Calculated properties

C at the Σ75 (3 -4 0)/(2 -11 10) 52.2° asymmetric GB in CsCl-type NiAl, lowest arrangement found, 4.88 solute atoms per nm² / r2SCAN (remark: the solute changed the boundary's structure; a lower structure may exist) / nearest-neighbor C-Ni distance (shortest): 1.84 Å / mean Voronoi cell volume of solute C: 9.2 Å^3